| crystal | system | functional | remark | result |
|---|---|---|---|---|
| InGaZnO4 (amorphous, 6.9 surface OH per nm²) | surface O atom (bonded to H and In, and to Al of the adsorbate; donating an H bond to O; 0.1 Å above the adsorbate-free surface's top heavy atom) beside the adsorbed product of the step O-AlCl2* + H2O → O-AlCl(OH)* + HCl (earlier: AlCl3 monomer binds at O-H and loses Cl as HCl), surface coverage 0.86 nm⁻² | HSE06 ΔSCF on r2SCAN+rVV10 geometries | its lab check passed, but had no case like this; one small patch, and a learned potential made the glass; the surface is metastable, as it has a lower form; the product may have lower forms | O 1s binding energy (referenced to the vacuum level of the adsorbate-free surface, calibrated to one measured line) 536.45 eV; binding energy offset of the oxygen 1s photoemission peak from the substrate's own peak 1.92 eV |
| an isolated pair of neutral Si and Os atoms | lowest electronic state found, head-on collision, by centre-of-mass energy | scalar-relativistic r2SCAN | not checked against measurements; lacks spin-orbit coupling, which matters here | distance of closest approach at 1 eV 1.648 Å; distance of closest approach at 3 eV 1.594 Å; distance of closest approach at 10 eV 1.467 Å; distance of closest approach at 30 eV 1.280 Å; distance of closest approach at 100 eV 1.029 Å |
| a-HfO2 with an OH site density of 6.7 sites/nm² | reaction HfCl4 → HfCl3* + Cl* at a full inhibitor layer of (dimethylamino)trimethylsilane (bound by SiMe3(NMe2) + H* → SiC3H9* + C2H7N; 2.5 per nm²), 1.19 nm² supercell, gas pressure 10 Pa | transition-state theory on rev-vdW-DF2//r2SCAN+rVV10 | not checked against measurements; a higher saddle may lie on the way; from a constrained structure, not a true saddle; one patch of a glass that a learned potential made; with estimated vibrations | activation energy for reaction out of the adsorbed state from the Arrhenius equation at 250 °C 0.42 eV; log10(k/s⁻¹) from the adsorbed state at 250 °C 9.4; common logarithm of the rate coefficient for the reverse process (per second) at 250 °C 8.5; log₁₀ of the forward reaction rate per surface site (s⁻¹) at 250 °C, back reaction ignored 2.2 |
| methylated a-SiO2 (SiOCH model) with 2.8 Si-CH3 and 1.4 OH per nm² | reaction OH* + APTES → C9H22NO3Si* + H2O (APTES = (3-aminopropyl)triethoxysilane), supercell area of 1.45 nm² | r2SCAN+rVV10 | one patch of a glass that a learned potential made; the slab may have a lower form | net Bader charge of the reacting Si atom at the TS 3.33 e; net Bader charge of the reacting O atom at the TS -1.30 e; net Bader charge of the reacting N atom at the TS -1.44 e; net Bader charge of the reacting H atom at the TS 0.56 e |